DFT results

- gaseous TaCl5(SMe2)⁻, doublet, anion of: pentachloro(dimethyl sulfide)tantalum: ωB97X-D3(BJ) largest Cl-Ta-S angle 179 degrees